Simulation summary

interstitial C near the interface of SiO2 on 4H-SiC(11-20), 6.3 Å into the 4H-SiC from interface 2, bonded to 1 C + 2 Si at charge +2, bonded to 1 C + 3 Si at charge -2
functional: TASK
remark: one site in one model; the same calculation in HSE06 missed its lab check
position of the +2/+1 charge transition level relative to the valence-band maximum of 4H-SiC: 0.82 eV
position of the +1/0 charge transition level relative to the valence-band maximum of 4H-SiC: 1.34 eV
position of the 0/-1 charge transition level relative to the valence-band maximum of 4H-SiC: 2.03 eV
position of the -1/-2 charge transition level relative to the valence-band maximum of 4H-SiC: 2.45 eV

a C dangling bond (backed by three Si) with added OH near the interface of Al2O3 on 4H-SiC(0001), 1.0 Å into the 4H-SiC from interface 2, the C face, (000-1), of 4H-SiC against Al2O3
functional: hybrid DFT (HSE06)
remark: one site in one model; a metastable level; a lower structure may be missing; includes a wider rearrangement of the stack; involves a charge that breaks a bond of the interface's own; its depth differs with its charge; this method missed its lab check
position of the 0/-1 charge transition level relative to the valence-band maximum of 4H-SiC: 1.69 eV